According to r2SCAN+U, BaLaFeO<sub>4</sub> (#107) has a D<sub>calc</sub> of 6.50 g/cc and a formation energy ΔE<sub>cp</sub> relative to the most competing phases of 33 meV/atom.